First-principles data

C40 tantalum disilicide, dilute Ge dopant / DFT-r2SCAN / heat of solution of Ge: 0.29 eV / heat of solution of Ge at saturation: 0.29 eV / change of volume by one atom of Ge: 2.3 Å³
cubic Co21Sn2B6 (Fm-3m), dilute Ge dopant / DFT-r2SCAN / heat of solution of Ge: -0.38 eV / heat of solution of Ge at saturation: -0.18 eV / change of volume by one atom of Ge: -5.8 Å³
epsilon-tricobalt nitride, dilute Ge dopant / DFT-r2SCAN / heat of solution of Ge: 1.52 eV / heat of solution of Ge at saturation: 1.90 eV / change of volume by one atom of Ge: 3.1 Å³
monoclinic Co2Ir (Cm), dilute Ge dopant / DFT-r2SCAN / heat of solution of Ge: -0.09 eV / heat of solution of Ge at saturation: 0.58 eV / change of volume by one atom of Ge: 3.0 Å³